First-principles data

Formula	Symmetry	System	Theory	Remark	Result
Ni$_{11}$Hf$_{9}$	I4/m	r2SCAN structure	DFT (PBEsol)	-	G/A (ballistic) across (001) 0.320 ×10¹⁵ S/m²; G/A (ballistic) across (100) 0.338 ×10¹⁵ S/m²; G/A (ballistic) across (110) 0.338 ×10¹⁵ S/m²; G/A (ballistic) across (101) 0.335 ×10¹⁵ S/m²; G/A (ballistic) across (111) 0.338 ×10¹⁵ S/m²
B20 CoSi	P213	-	DFT (PBEsol)	not checked against measurements	G/A (ballistic) across (001) 0.0747 ×10¹⁵ S/m²; G/A (ballistic) across (110) 0.0754 ×10¹⁵ S/m²; G/A (ballistic) across (111) 0.0771 ×10¹⁵ S/m²; mean ballistic G/A, averaged over all planes 0.0755 ×10¹⁵ S/m²
NiYSi$_{3}$	Cmmm	r2SCAN structure, axes a < c < b	DFT (r2SCAN)	-	G/A (ballistic) across (001) 0.434 ×10¹⁵ S/m²; G/A (ballistic) across (100) 0.464 ×10¹⁵ S/m²; G/A (ballistic) across (010) 0.215 ×10¹⁵ S/m²; G/A (ballistic) across (110) 0.457 ×10¹⁵ S/m²; G/A (ballistic) across (101) 0.422 ×10¹⁵ S/m²; G/A (ballistic) across (011) 0.428 ×10¹⁵ S/m²
InAg$_{2}$La	Fm$\bar{3}$m	r2SCAN structure	DFT (PBEsol)	the lattice has imaginary phonons at 295 K in one or more functionals	G/A (ballistic) across (001) 0.405 ×10¹⁵ S/m²; G/A (ballistic) across (110) 0.405 ×10¹⁵ S/m²; G/A (ballistic) across (111) 0.416 ×10¹⁵ S/m²
YNi2Al3	P6/mmm	r2SCAN structure	LAK	-	G/A (ballistic) across (0001) 0.457 ×10¹⁵ S/m²; G/A (ballistic) across (10$\bar{1}$0) 0.381 ×10¹⁵ S/m²; G/A (ballistic) across (11$\bar{2}$0) 0.379 ×10¹⁵ S/m²; G/A (ballistic) across (10$\bar{1}$1) 0.467 ×10¹⁵ S/m²
V3B4	Immm	-	TASK	not checked against measurements	G/A (ballistic) across (111) 0.798 ×10¹⁵ S/m²; mean ballistic G/A, averaged over all planes 0.794 ×10¹⁵ S/m²
scandium digermanide	Cmcm	-	TASK	not checked against measurements	G/A (ballistic) across (001) 0.709 ×10¹⁵ S/m²; G/A (ballistic) across (100) 0.588 ×10¹⁵ S/m²; G/A (ballistic) across (010) 0.435 ×10¹⁵ S/m²; G/A (ballistic) across (110) 0.583 ×10¹⁵ S/m²; G/A (ballistic) across (101) 0.628 ×10¹⁵ S/m²; G/A (ballistic) across (011) 0.705 ×10¹⁵ S/m²
HfOsP	P-62m	r2SCAN structure	DFT (PBEsol)	-	G/A (ballistic) across (0001) 0.741 ×10¹⁵ S/m²; G/A (ballistic) across (10$\bar{1}$0) 0.293 ×10¹⁵ S/m²; G/A (ballistic) across (11$\bar{2}$0) 0.290 ×10¹⁵ S/m²; G/A (ballistic) across (10$\bar{1}$1) 0.634 ×10¹⁵ S/m²